Simulation summary

formula	theory	remark	result
OH on Se's site in free-standing monolayer WSe2 (2H) under 2% biaxial compression	dielectric-dependent range-separated hybrid r²SCAN	-	stable charge state at midgap Fermi level 1 e; most positive stable charge state 1 e; minimum stable charge state -1 e
Lu on Mo's site in free-standing monolayer 2H-MoS2	r²SCAN+rVV10	a further charge may be stable	stable charge state at midgap Fermi level -1 e
Sb on B's site beside an adatom of H in free-standing monolayer h-BN	rev-vdW-DF2	-	stable charge state at midgap Fermi level 0.00 e
Zn on In's site beside a vacancy of Se in free-standing monolayer InSe	dielectric-dependent range-separated hybrid r²SCAN	-	stable charge state at midgap Fermi level 0.00 e; most positive stable charge state 1 e; minimum stable charge state -1 e
W on Mo's site beside an adatom of H in free-standing monolayer 2H-MoTe2	dielectric-dependent range-separated hybrid r²SCAN	-	stable charge state at midgap Fermi level 1 e; most positive stable charge state 1 e; minimum stable charge state -1 e
free-standing 2H-MoSe$_{2}$ monolayer with an adsorbed Sc atom	dielectric-dependent range-separated hybrid r²SCAN	-	stable charge state at midgap Fermi level 1 e; most positive stable charge state 2 e; minimum stable charge state -1 e